{"formula": "orthorhombic Al3BSb3As", "sg": "Amm2", "xc": "PBEsol", "longitudinal sound velocity v_l (polycrystalline) [km s⁻¹]": 5.093, "polycrystalline transverse sound velocity [km s⁻¹]": 2.907, "θ_D from the mean sound velocity [K]": 330.6}
{"formula": "monoclinic YLuSbTe", "sg": "C2/m", "xc": "HSE06", "longitudinal sound velocity v_l (polycrystalline) [km s⁻¹]": 3.923, "polycrystalline transverse sound velocity [km s⁻¹]": 2.239, "θ_D from the mean sound velocity [K]": 242.1}
{"formula": "Ca3Zn3BiSb2H3", "sg": "R3", "xc": "LDA", "longitudinal sound velocity v_l (polycrystalline) [km s⁻¹]": 4.176, "polycrystalline transverse sound velocity [km s⁻¹]": 2.438, "θ_D from the mean sound velocity [K]": 303.6}
{"formula": "monoclinic CoNi3Mn2", "sg": "P2/m", "xc": "PBEsol", "remark": "not the ground state", "longitudinal sound velocity v_l (polycrystalline) [km s⁻¹]": 5.924, "polycrystalline transverse sound velocity [km s⁻¹]": 3.392, "θ_D from the mean sound velocity [K]": 508.5}
{"formula": "Hf2GaC", "sg": "R3m", "xc": "PBEsol", "longitudinal sound velocity v_l (polycrystalline) [km s⁻¹]": 4.984, "polycrystalline transverse sound velocity [km s⁻¹]": 3.003, "θ_D from the mean sound velocity [K]": 392.8}
{"formula": "cubic CsLiTeO4", "sg": "F-43m", "xc": "SevenNet-l3i5 (machine-learned potential)", "longitudinal sound velocity v_l (polycrystalline) [km s⁻¹]": 3.434, "polycrystalline transverse sound velocity [km s⁻¹]": 1.740, "θ_D from the mean sound velocity [K]": 201.9}
{"formula": "cubic BaCu2", "sg": "Fd-3m", "xc": "PET-OMAD-S (machine-learned potential)", "longitudinal sound velocity v_l (polycrystalline) [km s⁻¹]": 2.741, "polycrystalline transverse sound velocity [km s⁻¹]": 0.943, "θ_D from the mean sound velocity [K]": 117.7}
{"formula": "monoclinic CdZnSi2Sb2P2", "sg": "C2", "xc": "PBEsol", "longitudinal sound velocity v_l (polycrystalline) [km s⁻¹]": 4.857, "polycrystalline transverse sound velocity [km s⁻¹]": 2.677, "θ_D from the mean sound velocity [K]": 308.9}